GGA-PBEsol run on SrCaAl2 in Amm2 finished: lowest zone-center optical phonon frequency (negative if imaginary) = 117.8 cm^-1
r2SCAN meta-GGA run on FeRuTiGe in F-43m, [001] axis strained by +3%, remaining dimensions unchanged finished: lowest zone-center optical phonon frequency (negative if imaginary) = 203.1 cm^-1
PET-OMat-S (machine-learned potential) run on AlTi3Co4 in Im-3m, in the unit cell of Co4Ti3Fe finished: lowest zone-center optical phonon frequency (negative if imaginary) = 156.7 cm^-1
GGA-PBEsol run on Cu3Rh2IrMg6 in C2/m, at 12 GPa finished: lowest zone-center optical phonon frequency (negative if imaginary) = 66.25 cm^-1